{"formula": "AlGaAsSb", "sg": "R3m", "xc": "MACE-MPA-0 (machine-learned potential)", "formation energy per atom [eV/atom]": -0.28}